Simulation summary

DFT-r2SCAN gives PdRh₂MgC [P4/mmm, tetragonal] a lightness (L*) of 80, a colour parameter a* of 0.00, a CIELAB b* (+ yellow, − blue) of 9 and a C* of 9.

DFT-r2SCAN gives ZnScY [I4mm, tetragonal] a lightness (L*) of 77, a colour parameter a* of -2, a CIELAB b* (+ yellow, − blue) of 1 and a C* of 2.

DFT-r2SCAN gives ScCo [Pm-3m] a lightness (L*) of 75, a colour parameter a* of -2, a CIELAB b* (+ yellow, − blue) of 0.00 and a C* of 2.

DFT-r2SCAN predicts that Ag₂CoRb₃H₉ [R3̄m, rhombohedral] has a lightness (L*) of 42, a colour parameter a* of 7, a CIELAB b* (+ yellow, − blue) of -11 and a C* of 13.